Simulation summary

| formula | symmetry | case | method | remark | result |
|---|---|---|---|---|---|
| the reaction Ir(acac)3* → Ir(CH3C(O)CC(CH3)O)(acac)2* + H* on Ir(111) precovered with 23.6 B per nm² | - | 1.61 nm² cell, acac: acetylacetonate | harmonic transition-state theory on r2SCAN+rVV10//rev-vdW-DF2 | the same calculation in rev-vdW-DF2 missed its lab check on clean surfaces' barriers; the search may have missed a lower arrangement of the layer | log10 of the forward rate constant in s⁻¹ (200 °C) -3.2; log10 of the forward rate constant in s⁻¹ (300 °C) -0.4; log10 of the forward rate constant in s⁻¹ (400 °C) 1.7; log10 of the reaction probability per collision from the gas (300 °C) -4.4 |
| In-Ga-Zn oxide (amorphous, 2:1:1 metal atomic ratio) | - | O atom (bonded to 2 In and 1 Ga at 1.86 to 2.16 Å), defect-free, melt-quenched sample 1 | LAK on r2SCAN geometries | such values missed their lab check; a learned potential made the glass | quadrupole coupling C_Q of ¹⁷O 4.60 MHz |
| aqueous conversion of [Ta(SO3)(OH)3(H2O)] (octahedral, singlet, ligand bound by 2 O) to [Ta(HSO3)(OH)4(H2O)] (octahedral, singlet, ligand bound by 1 O, protonated at O) | - | balanced by liquid water; ligand, in any protonation state: sulfite | ωB97M-V/SMD//B3LYP-D4 with 12 explicit outer waters and a learned potential's vibrations | not checked against measurements; unsure by about 10 kJ/mol | standard Gibbs energy change at 25 °C 24.0 kJ/mol |
| bare Cu(111) | - | surface Cu atom (bonded to 9 Cu, and to Si of the adsorbate; level with the adsorbate-free surface's top heavy atom; one of 2 alike) beside reacted SiMe2Cl2 (split into C2H6ClSi (on Cu) and Cl (on Cu)), coverage 1.14 per nm² | r2SCAN on r2SCAN+rVV10 geometries | other products may be lower | Bader charge of Cu (ground state) -0.02 e; Bader charge of Cu (with the core hole, counting its charge) 0.48 e; range of the initial-state Cu 2p3/2 shifts over the like atoms (highest less lowest) 0.09 eV |
| interstitial hydrogen in amorphous indium zinc oxide (In:Zn = 1:1) | - | 162-atom supercell, sample 6 | HISS | a learned potential made the glass; not checked against measurements; the trap may ionise in a larger cell | transition level below conduction band (+1/-1, between each charge's most stable site) -0.39 eV |
| Si-I | - | interstitial Zr atom, charge +1, spin 3/2, about Td symmetry, nucleus: Si with 4 Si at 2.35 to 2.36 Å, 5.96 Å from the atom with the most spin, mean of 12 alike | DD-PBE0 on HSE06 geometries | - | net spin on the atom (in its Voronoi cell) 0.008 electrons |
| dissociation of gaseous LaCl₂(SH) into LaCl₂ and SH | - | - | CCSD(T)//ωB97X-D3(BJ) | not checked against measurements | bond dissociation energy at 0 K 3.97 eV |
| NiSi | Pnma | free-standing 1.34 nm thick (010) film, 8 atomic layers, 300 K, current along [001] | RPBE on rescaled r2SCAN geometries | not checked against measurements | ballistic conductance per width 7.73 G₀/nm; ballistic conductance per cross-sectional area 0.441 ×10¹⁵ S/m²; ratio to the bulk's ballistic conductance per area 0.901; ratio to the bulk's conductivity (at the same constant relaxation time) 0.536 |
| beryllium-doped tetragonal ZrO₂ (space group P42/nmc) with Be on 9.38% of its cation sites and compensating vacancies on 4.69% of its O sites | - | zero pressure, one Zr₂₉Be₃O₆₁ SQS | PBEsol | not checked against measurements; the tetragonal cell is distorted, and is tetragonal only on average | shortest edge of the pseudocubic cell 5.075 Å; middle edge of the pseudocubic cell 5.100 Å; longest edge of the pseudocubic cell 5.118 Å |
| hydroxylated monoclinic HfO2(-111), with 2.3 terminal OH and 2.3 bridging OH per nm² | - | band of the skeletal bend at N bonded to two C, Hf and Si (mixed with the skeletal bend at Si bonded to two C, N and O; one mode per cell) at the reacting site after the step O-H* + SiMe2(NMe2)2 → O-SiMe2(NMe2)* + HNMe2, 1.3 nm² cell | PBEsol | such values missed their lab check in r2SCAN+rVV10; the product may have lower forms | harmonic wavenumber 446 cm-1 |
| SiClCH₃* → CH₃* + SiCl* step on the Si-terminated PtSi(011) surface, indexed with b < a < c | - | - | harmonic transition-state theory on r2SCAN+rVV10//rev-vdW-DF2 | the same calculation in rev-vdW-DF2 missed its lab check on barriers | log10 of the forward rate constant in s⁻¹ (200 °C) 2.4; log10 of the forward rate constant in s⁻¹ (300 °C) 4.2; log10 of the forward rate constant in s⁻¹ (400 °C) 5.4; log10 of the backward rate constant in s⁻¹ (300 °C, per site at unit coverages) -1.4 |
| bare, unpassivated (0001) surface of the α polymorph of Al₂O₃ | - | surface O atom (bonded to 3 Al, and to Hf of the adsorbate; level with the adsorbate-free surface's top heavy atom; one of 3 alike) beside intact adsorbed Hf(NEtMe)4, surface coverage 0.73 nm⁻² | PBEsol ΔSCF on r2SCAN+rVV10 geometries | its lab check passed, but had no case like this | core-level O 1s binding energy (from the vacuum level of the adsorbate-free surface, calibrated to one measured line) 535.80 eV; core-level O 1s binding-energy shift (relative to the substrate's own line) 0.34 eV |
| 6-atom tin nucleus on α-cristobalite SiO₂(101) bearing 4.9 single (non-geminal) silanols per nm² | - | unreacted on the surface | HSE06+D3(BJ)//r2SCAN+rVV10 | the same calculation in r2SCAN+rVV10 missed its lab check; the flat form isn't level | energy of the heaped or upright form less the flat-lying form -1.32 eV |
| Hf₀.₅Zr₀.₅O₂ with the monoclinic P21/c structure and dual cation substitution by Sc (3.12%) and P (3.12%) | - | zero pressure, one Hf₁₅Zr₁₅ScPO₆₄ SQS | PBEsol | - | mean static permittivity (at fixed strain) 19.5; lowest principal static permittivity (at fixed strain) 16.6; middle principal static permittivity (at fixed strain) 20.4; highest principal static permittivity (at fixed strain) 21.7 |
| amorphous In2O3 | - | O atom (bonded to 5 In; to 4 In without the defect; 2.38 Å from the defect) at interstitial H (charge -1; as H on metal; nearest metals In at 1.8 Å, In at 2.0 Å, In at 2.2 Å, In at 3.0 Å and In at 3.4 Å) | r2SCAN | such values missed their lab check; a learned potential made the glass; usually not the lowest form at this charge; includes a lasting rearrangement of the glass | quadrupole coupling C_Q of ¹⁷O -2.26 MHz; field-gradient asymmetry η 0.39 |
| aqueous-phase scission by H₃PO₄ of the Al–O linkage in the [Al(OH)₃–OSi(OH)₃]⁻ cluster representing a silicate of aluminum | - | 3 additional explicit water molecules, 1 M etchant, pathway in which the metal first binds the incoming group | LC-ωPBE-D3(BJ)/SMD//B3LYP-D4 | this method missed its lab check; the change with temperature is unreliable; the metal has fewer neighbors than in many solids, so may react far more easily than its film; the metal may hold too few waters; ωB97M-V's barriers on metals are below measured ones; forms with a further bridge, which can be much lower, were left out | log10 of the Eyring rate per bond in s⁻¹ (80 °C, 1 mol/L of etchant) 6.1; log10 of the Eyring rate per bond in s⁻¹ (160 °C, 1 mol/L of etchant) 7.0 |
| Ru(dmbd)(CO) adsorbed on Ru(0001) | - | dmbd: 2,3-dimethylbutadiene | optB88-vdW//rev-vdW-DF2 | the same calculation in rev-vdW-DF2 missed its lab check | formation energy (against Ru(s), CH4(g), H2O(g) and H2(g)) 5.42 eV |
| Al single atom + V_S(top) in free-standing 1T-SnS₂ monolayer | - | adsorption site on approach from below | r2SCAN+rVV10 | this method missed its lab check | height above the sheet's mid-plane -0.78 Å |
| pristine Pt(111) | - | reaction Mo(MeCp)(CO)2(NO) → C8H6MoNO3* + H* (by C-H scission; Mo(MeCp)(CO)2(NO) = dicarbonyl(methylcyclopentadienyl)(nitrosyl)molybdenum), in-plane cell area 1.07 nm², pressure of the gas 10 Pa | transition-state theory on r2SCAN+rVV10 | this method missed its lab check on sticking probabilities; assumes that the H is carried off; its electronic state is in doubt; with estimated vibrations | log10 of the net rate per site in s⁻¹, ignoring competing reactions (150 °C) 3.8; log10 of the net rate per site in s⁻¹, ignoring competing reactions (250 °C) 4.1; log10 of the net rate per site in s⁻¹, ignoring competing reactions (350 °C) 4.1; log10 of the net rate per site in s⁻¹, ignoring competing reactions (450 °C) 4.1 |
| process SiF(OH)₃(g) + e⁻ → Si(OH)₃(g) + F⁺(g) + 2e⁻ | - | - | PBE0-D3(BJ)//ωB97X-D3(BJ) | not checked against measurements | thermochemical threshold energy at 0 K 24.20 eV |
| V₅Si₃ | I4/mcm | structure optimized with r2SCAN | r2SCAN + Boltzmann transport with a constant relaxation time | this method missed its lab check on Hall coefficients for a constant mean free path; the mean Hall coefficient's sign depends on the scattering that is assumed | ordinary weak-field Hall coefficient at 295 K (negative if electron-like) (field along a) 0.616 ×10⁻¹⁰ m³/C; ordinary weak-field Hall coefficient at 295 K (negative if electron-like) (field along c) -2.53 ×10⁻¹⁰ m³/C; ordinary weak-field Hall coefficient at 295 K (negative if electron-like) (averaged over directions) -0.432 ×10⁻¹⁰ m³/C |
| monoclinic ZrO₂ | P2₁/c | pair made of a N-for-O substitution and an interstitial H atom, charge +1, spin 1/2, on the O site with 3 Zr at a mean 2.09 Å, about C1 symmetry, nucleus: Zr with 6 O at 2.10 to 2.22 Å, 1 N at 2.22 Å and 1 H at 2.38 Å, 2.22 Å from the atom with the most spin | HSE06 | this charge is never the stable one; the isotropic part is numerically unsure by about 3 MHz; the isotropic part lacks core polarization | isotropic ⁹¹Zr hyperfine coupling a 4.24 MHz |
| In-Zn-O in the amorphous phase (In:Zn at. ratio 5:1) | - | O atom (bonded to 3 In and 1 Zn; 3.67 Å from the defect) at interstitial H (charge +1; as a hydroxyl; nearest metals In at 2.6 Å, In at 2.7 Å, In at 2.9 Å, In at 3.0 Å and In at 3.2 Å) | LAK on r2SCAN geometries | such values missed their lab check; a learned potential made the glass | quadrupole coupling C_Q of ¹⁷O -2.04 MHz |
| Si₀.₅Ge₀.₅(100)-(2×1) with one H per dimer atom | - | etch step (*Ge)2(*GeH)SiF + HF(g) → (*Ge)2SiF2 + *GeH2 (HF breaking the Si-Ge dimer bond), initial first coordination shell of one Si: F at 1.61 Å and Ge at 2.38, 2.39, 2.45 Å, in-plane cell area 1.22 nm² | rev-vdW-DF2//r2SCAN+rVV10 | r2SCAN+rVV10 missed its lab check on barriers; one random arrangement of the alloy | activation barrier (from the adsorbed state) 1.24 eV; transition-state energy (relative to the separated reactants) 0.97 eV; reverse barrier 2.26 eV |